First-principles data

Within r²SCAN+SOC, Cu₄Ge₃SiZr₂ (Amm2) is found to have a density of electronic states g(E) within roughly 0.4 eV on either side of the Fermi level of 0.286 states/eV per atom and an alloy formation enthalpy from the I4/mmm parent compounds ZrCu₂Si₂ and ZrCu₂Ge₂ of 1.812 meV per atom. BiCaIO₂ (Cmcm) was studied in MACE-MPA-0 (machine-learned potential), where its formation enthalpy equals -2.0 eV per atom.